Calculated properties

1. Mg2K3F7 (space group I4/mmm): r2SCAN formation enthalpy -3.47 eV/atom
2. InPd3Na2 (space group R-3m): r2SCAN (ρλ)_max (worst transport axis) 19.1 ×10⁻¹⁶ Ω m²
3. IrPdBiO6 (space group P42nm): r2SCAN V/N 12.1 Å³/atom
4. Sn2Pt7MgP2 (space group I4/mmm): r2SCAN formation enthalpy -0.60 eV/atom
5. Zn15Mg2Sr2 (space group R-3m): r2SCAN bare conduction-electron plasma energy Ep 4.78 eV, minimum principal-axis bare plasma energy ħω_p,min 4.62 eV, lowest volume plasmon energy Ep 11.56 eV, −ε′/ε″ (633 nm) 0.64, total solar absorptance of an opaque surface 25 %, VLT (10 nm film) 15 %
6. CeTlK2S4 (space group P2/m): r2SCAN+rVV10 magnetic moment 0.09 Bohr magnetons per atom
7. TiLaGe3 (space group P63/mmc): r2SCAN (ρλ)_max (worst transport axis) 36.7 ×10⁻¹⁶ Ω m²
8. TaMnO3F (space group P-1): HSE06 calculated Eg (direct) 4.41 eV, calculated Eg (with SOC) 4.34 eV